Pd3Mg2Sb (space group P-3m1); optB88-vdW; density of states within about 0.2 eV of the Fermi level 0.370 states/eV per atom
Zn2AuMg (space group I4/mmm); rSCAN; density of states within about 0.2 eV of the Fermi level 0.195 states/eV per atom; mean Fermi velocity 11.12 10⁵ m/s
Pd3AgTa6 (space group Amm2); HSE06 hybrid DFT (remark: doubtful); density of states within about 0.2 eV of the Fermi level 0.446 states/eV per atom
Ag3Mg2Ca (space group P4/mmm); rMS-RPBEl; density of states within about 0.2 eV of the Fermi level 0.377 states/eV per atom
anti-CdI2-type tantalum hemicarbide, ε_biax = +1.6% in the (11-20) plane; HSE06 hybrid DFT; density of states within about 0.2 eV of the Fermi level 0.199 states/eV per atom; energy relative to the unstrained cell 11.14 meV/atom; mean in-plane stress, positive in tension 8.195 GPa
Ga2Zn2LuSr (space group P-3m1); r2SCAN+rVV10; density of states within about 0.2 eV of the Fermi level 0.370 states/eV per atom
InB3As4 (space group R3m), at 10 GPa; HSE06 hybrid DFT; density of states within about 0.2 eV of the Fermi level 0.139 states/eV per atom
VCr3B2 (space group Fmm2), -0.8% uniaxial strain along [001]; vdW-DF3-opt2; density of states within about 0.2 eV of the Fermi level 0.815 states/eV per atom; energy relative to the unstrained cell 0.843 meV/atom; uniaxial stress, positive in tension -3.546 GPa
SnZn2Sc3 (space group P4/mmm); HSEsol; density of states within about 0.2 eV of the Fermi level 0.430 states/eV per atom
VZr2Ta2N5 (space group P-6m2); SCAN; density of states within about 0.2 eV of the Fermi level 0.398 states/eV per atom
vanadium aluminum carbide MAX phase, +1.5% [1-100] uniaxial strain; HSE06 hybrid DFT; density of states within about 0.2 eV of the Fermi level 0.424 states/eV per atom; energy relative to the unstrained cell 2.532 meV/atom; uniaxial stress, positive in tension 4.468 GPa
ScLuLa6O2 (space group Fm-3m), ε_biax = +0.5% in the (001) plane; rMS-RPBEl; density of states within about 0.2 eV of the Fermi level 0.853 states/eV per atom; energy relative to the unstrained cell 0.227 meV/atom; mean in-plane stress, positive in tension 0.411 GPa
Zr2N (space group P42/mnm); r2SCAN meta-GGA; density of states within about 0.2 eV of the Fermi level 0.430 states/eV per atom; shear modulus (Hill average) 80.60 GPa; Young's modulus (Hill average) 211.1 GPa; elastic constant C11 235.3 GPa; elastic constant C12 201.4 GPa; elastic constant C13 101.7 GPa
L12 Ir3Ta, at 6 GPa; DFT-LDA; density of states within about 0.2 eV of the Fermi level 0.350 states/eV per atom; mean Fermi velocity 6.393 10⁵ m/s
AgPt8 (space group I4/mmm), in the unit cell of Pt8Cu; r2SCAN meta-GGA; density of states within about 0.2 eV of the Fermi level 1.262 states/eV per atom
SnInNi (space group I4/mmm); WC; density of states within about 0.2 eV of the Fermi level 0.412 states/eV per atom
AgCaSi3 (space group I4mm); r2SCAN+SOC; density of states within about 0.2 eV of the Fermi level 0.202 states/eV per atom
Ni7Ge (space group Fm-3m); r2SCAN+SOC; density of states within about 0.2 eV of the Fermi level 0.915 states/eV per atom; largest spin moment on one atom 0.802 μB; largest orbital moment on one atom, in size 0.056 μB
La2Au (space group R-3m); HSEsol; density of states within about 0.2 eV of the Fermi level 1.337 states/eV per atom; mean Fermi velocity 2.940 10⁵ m/s
LaAu3Cu2 (space group P6/mmm); DFT (PBEsol); density of states within about 0.2 eV of the Fermi level 0.671 states/eV per atom; shear modulus (Hill average) 37.17 GPa; Young's modulus (Hill average) 101.7 GPa; elastic constant C11 170.6 GPa; elastic constant C12 102.0 GPa; elastic constant C13 106.0 GPa
Ir2HfSc2 (space group P-3m1), +2.25% [11-20] uniaxial strain, lateral dimensions fixed; DFT (PBEsol); density of states within about 0.2 eV of the Fermi level 0.603 states/eV per atom; energy relative to the unstrained cell 6.829 meV/atom; uniaxial stress, positive in tension 4.885 GPa
ordered Si0.5Sn0.5 (space group P3m1), under biaxial strain of +2.4% in the (10-10) plane, other dimensions fixed; r2SCAN meta-GGA; density of states within about 0.2 eV of the Fermi level 0.135 states/eV per atom; Drude plasma energy (mean over directions) 1.561 eV; resistivity times mean free path, ρλ (mean over directions) 108.8 10⁻¹⁶ Ω m²; energy relative to the unstrained cell 13.35 meV/atom; mean in-plane stress, positive in tension 3.117 GPa
Al2RuTi (space group Fm-3m), in the unit cell of TiAgAl2; PBEsol+SOC; density of states within about 0.2 eV of the Fermi level 1.184 states/eV per atom; largest spin moment on one atom 0.373 μB; largest orbital moment on one atom, in size 0.012 μB
L12 Ni3Pd (space group Pm-3m); HSE06 hybrid DFT; density of states within about 0.2 eV of the Fermi level 0.339 states/eV per atom; spin polarisation near the Fermi level -15.56 %; largest spin moment on one atom 0.979 μB
CuNb2Sb3 (space group P-4m2); HSE06 hybrid DFT; density of states within about 0.2 eV of the Fermi level 0.438 states/eV per atom; shear modulus (Hill average) 85.34 GPa; Young's modulus (Hill average) 211.2 GPa; elastic constant C11 208.1 GPa; elastic constant C12 103.8 GPa; elastic constant C13 82.65 GPa
CaZnAl (space group P-62m); DFT (PBEsol); density of states within about 0.2 eV of the Fermi level 0.459 states/eV per atom; shear modulus (Hill average) 37.54 GPa; Young's modulus (Hill average) 91.35 GPa; elastic constant C11 91.48 GPa; elastic constant C12 31.04 GPa; elastic constant C13 36.70 GPa
In2GaZnAu4La2 (space group C222); r2SCAN meta-GGA; density of states within about 0.2 eV of the Fermi level 0.577 states/eV per atom; shear modulus (Hill average) 15.50 GPa; Young's modulus (Hill average) 44.00 GPa; Poisson's ratio (Hill average) 0.419; longitudinal speed of sound in a polycrystal 3.258 km/s; transverse speed of sound in a polycrystal 1.214 km/s
nickel diselenide (NiSe2) (space group P-3m1), ε_biax = -2.4% in the (0001) plane; HISS+SOC; density of states within about 0.2 eV of the Fermi level 0.314 states/eV per atom; mean Fermi velocity 5.210 10⁵ m/s
RuPd (space group R-3m); DFT-LDA; density of states within about 0.2 eV of the Fermi level 1.341 states/eV per atom; mean Fermi velocity 4.065 10⁵ m/s; Drude plasma energy (mean over directions) 7.725 eV; Drude plasma energy (in the basal plane) 7.668 eV; Drude plasma energy (along c) 7.836 eV; resistivity times mean free path, ρλ (mean over directions) 4.623 10⁻¹⁶ Ω m²
Sn4Cu2Ni (space group C2/m), +2% [001] uniaxial strain, lateral dimensions fixed; r2SCAN meta-GGA; density of states within about 0.2 eV of the Fermi level 0.344 states/eV per atom; energy relative to the unstrained cell 3.440 meV/atom; uniaxial stress, positive in tension 2.776 GPa
Au5ZnAl2 (space group Cmmm); HSE06 hybrid DFT; density of states within about 0.2 eV of the Fermi level 0.161 states/eV per atom
In3Rh2 (space group P-3m1), at 16 GPa; HSE03; density of states within about 0.2 eV of the Fermi level 0.494 states/eV per atom